Calculated properties

| Crystal | Symmetry | System | Theory | Remark | Result | experiment |
|---|---|---|---|---|---|---|
| ordered Sn₀.₈Ge₀.₂Te | C2/m | neutral Sn-site vacancy (V(Sn)) (site 2 of 2), 30-atom cell, chemical potentials of the pure elements | PBEsol | doubtful | formation energy 0.63 eV | - |
| CuSr₂O₂ClI(100) slab | I4mm | slab thickness = 4.0 Å | BEEF-vdW | doubtful: it includes the strain energy of another functional's geometry | surface energy 0.59 J/m² | - |
| Zn₂Mg₂STe₃ | Pm | neutral Mg-site vacancy (V(Mg)) (next to 4 Te), supercell of 32 atoms | PBEsol | doubtful: the moment doesn't fit the electron count, so bands are partly filled on this k-mesh | net spin moment of the cell 0.604 μB; largest spin moment on one atom 0.088 μB | - |
| Al₅Ni₃Pt₂(110) slab | P2/m | slab thickness = 5.4 Å | HSE06 | - | work function 4.37 eV | - |
| beta-BiCsS₂ | - | neutral Cs-site vacancy (V(Cs)), supercell of 32 atoms | r2SCAN | - | mean outward shift of the defect site's first shell of neighbours 0.106 Å; largest shift of a host atom 0.650 Å | - |
| CdS(112̄0) slab | R3m | slab thickness = 10.3 Å | HSEsol | - | calculated band gap 2.52 eV | bulk CdS (phase not stated): band gap 2.43 eV (298 K, direct, bulk value) |
| In₂NiPt₃La₂(112̄0) slab | P3m1 | slab thickness = 9.1 Å | r2SCAN | - | surface energy 1.13 J/m² | - |
| L12 Ni₃Mn(311) slab | Pm3̄m | slab thickness = 5.3 Å | vdW-DF | - | magnetic moment 1.36 μB per atom | - |
| MnBi2S4 | I41/amd | Ag substituting for Mn, 1 in 4 | r2SCAN | - | net spin moment of the cell 4 μB; largest spin moment on one atom 4.351 μB | - |
| HgNa₂Br₄ | Cmmm | neutral Na-site vacancy (V(Na)), supercell of 28 atoms | r2SCAN | - | mean outward shift of the defect site's first shell of neighbours 0.031 Å; largest shift of a host atom 0.116 Å | - |
| LiAuH2 | R-3m | (11-20) surface, 4.7 Å film | PBEsol | - | surface energy 0.44 J/m² | - |
| Bi₂Ag₂O₂SSe | P4mm | Cl at the S position (Cl(S)), substitution level 1/4 | MACE-MPA-0+D3(BJ) (machine-learned potential) | - | substitution energy -0.64 eV | - |
| SmSeO₃Cl | Pnma | - | HSE06 | - | calculated band gap 3.85 eV | - |
| Ti₂HfSi₂(101) slab | P4/mbm | slab thickness = 9.0 Å | PBEsol | - | surface energy 2.55 J/m² | - |
| Sn₂Ag₄La₃Ge₂ | C2/m | In at the Sn position (In(Sn)), substitution level 1/6 | SOGGA | - | substitution energy 0.66 eV | - |
| BiCu₃Se₄ | Pmn2₁ | - | r2SCAN | - | density of states within about 0.4 eV of the Fermi level 0.626 states/eV per atom | - |
| SnHgCa₂ | Fm3̄m | Ag at the Hg position (Ag(Hg)), substitution level 1/8 | HSE06 | - | substitution energy 0.57 eV | - |
| Sr₆SeTe₅ | C2/m | - | MACE-MPA-0 (machine-learned potential) | - | shear modulus (Hill average) 21.85 GPa; Young's modulus (Hill average) 54.20 GPa; Poisson's ratio (Hill average) 0.240; longitudinal speed of sound in a polycrystal 3.697 km/s; transverse speed of sound in a polycrystal 2.162 km/s; elastic Debye temperature 214.6 K | - |
| Zn₃MgSe₂Te₂ | Pmm2 | - | HSE06 | - | lattice constant a 4.226 Å; lattice constant b 4.245 Å; lattice constant c 11.98 Å; density 4.897 g/cm³; mean distance to the nearest neighbour 2.564 Å; mean distance from Se to its 4 nearest neighbours 2.526 Å | - |
| Sc₂NS(112̄0) slab | P6₃/mmc | slab thickness = 6.6 Å | r2SCAN | - | mean distance to the nearest neighbour 2.228 Å; distance between the film's outermost nuclei 5.752 Å; shortest distance between two atoms 2.109 Å | - |
| InZnGeN₃ | P2₁ | neutral Zn-on-Ge antisite defect (Zn(Ge)), supercell of 36 atoms | r2SCAN+D3(BJ) | doubtful: the moment doesn't fit the electron count, so bands are partly filled on this k-mesh | net spin moment of the cell 1.808 μB; largest spin moment on one atom 0.420 μB | - |
| Cu₂CaO₃ | Pmmn | Ag at the Cu position (Ag(Cu)), substitution level 1/16 | PBEsol | doubtful: the cells may differ in a second way, such as a distortion that only some of them made, so their differences needn't come from the stated change | density of states within about 0.4 eV of the Fermi level 0.250 states/eV per atom | - |
| TaLaN₂O | P2₁/m | - | PBEsol | - | bulk modulus 113 GPa | - |
| ZrCaAsPO₈ | Cm | - | BEEF-vdW | - | formation energy -2.52 eV per atom | - |